DFT results

With r²SCAN+rVV10, we obtain for La4Zn3Sb8 [I-42m] a free-carrier plasma energy without interband screening of 4.24 eV, an unscreened plasma energy (minimum over polarisation directions) of 1.46 eV, a first (lowest) plasmon energy of 14.11 eV, an α_s (opaque sample) of 51 %, a daylight transmission at 10 nm thickness of 26 % and an energy width ΔE of the hyperbolic window of 0.42 eV.
With r2SCAN meta-GGA, we obtain for Th6Mg23 [Fm-3m] a free-carrier plasma energy without interband screening of 2.10 eV, a first (lowest) plasmon energy of 11.72 eV, a plasmonic quality factor −ε_1/ε_2 at 633 nm of 1.1, an α_s (opaque sample) of 27 %, a daylight transmission at 10 nm thickness of 22 % and an average interband ε₂ between 800 and 2500 nm of 65.
Calculations on Na3CuAs3 [C2/m] with r2SCAN meta-GGA yield a free-carrier plasma energy without interband screening of 2.65 eV, an unscreened plasma energy (minimum over polarisation directions) of 1.96 eV, a first (lowest) plasmon energy of 14.58 eV, an α_s (opaque sample) of 66 %, a daylight transmission at 10 nm thickness of 48 % and an energy width ΔE of the hyperbolic window of 0.18 eV.
With r2SCAN meta-GGA, we obtain for Ca2Ru2CAs2 [C2/m] a free-carrier plasma energy without interband screening of 3.51 eV, an unscreened plasma energy (minimum over polarisation directions) of 1.95 eV, a first (lowest) plasmon energy of 13.00 eV, an α_s (opaque sample) of 53 %, a daylight transmission at 10 nm thickness of 31 % and an energy width ΔE of the hyperbolic window of 0.00 eV.
With r2SCAN meta-GGA, we obtain for Sr3Ag3Zn8 [Immm] a free-carrier plasma energy without interband screening of 4.47 eV, an unscreened plasma energy (minimum over polarisation directions) of 3.95 eV, a first (lowest) plasmon energy of 10.35 eV, a plasmonic quality factor −ε_1/ε_2 at 633 nm of 1.1, an α_s (opaque sample) of 27 % and a daylight transmission at 10 nm thickness of 31 %.
With r2SCAN meta-GGA, we obtain for CaIrAl2 [Cmcm] a free-carrier plasma energy without interband screening of 4.66 eV, an unscreened plasma energy (minimum over polarisation directions) of 2.13 eV, a first (lowest) plasmon energy of 14.63 eV, a plasmonic quality factor −ε_1/ε_2 at 633 nm of 0.92, an α_s (opaque sample) of 41 % and a daylight transmission at 10 nm thickness of 47 %.
With r2SCAN meta-GGA, we obtain for LaRhSn5 [P4/mmm] a free-carrier plasma energy without interband screening of 4.21 eV, an unscreened plasma energy (minimum over polarisation directions) of 3.70 eV, a first (lowest) plasmon energy of 14.19 eV, a plasmonic quality factor −ε_1/ε_2 at 633 nm of 0.13, an α_s (opaque sample) of 34 % and a daylight transmission at 10 nm thickness of 15 %.
With r2SCAN meta-GGA, we obtain for La8GaAl2 [C2/m] a free-carrier plasma energy without interband screening of 2.11 eV, an unscreened plasma energy (minimum over polarisation directions) of 2.01 eV, a first (lowest) plasmon energy of 11.47 eV, a plasmonic quality factor −ε_1/ε_2 at 633 nm of 0.32, an α_s (opaque sample) of 35 % and a daylight transmission at 10 nm thickness of 18 %.